* monoclinic HfO2 in P21/c, Ba on Hf's site next to interstitial Li, charge -1, atom: Li with 5 O at 1.83 to 2.27 Å and 4 Hf at 2.62 to 2.78 Å, part of the defect: HSE06 ΔSCF on r2SCAN geometries (remark: such values missed their lab check, which had only other elements) Li 1s core-level binding energy shift relative to substitutional Li on the Hf site in charge state -3 0.34 eV